At the BEEF-vdW on rev-vdW-DF2 geometries level, an ordered monolayer of the phosphonic acid C11H23O3P (R-PO(OH)2 → RPO3H* + H*, R = undec-10-enyl, H* on a surface anion) on bare monoclinic ZrO2(-111) (4.51 molecules per nm², 2 per cell) (remark: this kind of calculation missed its lab check; such changes were mostly too negative; a proton has passed between the heads, so the equation gives their average form) shows a WF shift vs. uncoated substrate (flat-band vacuum-level step) of -0.69 eV.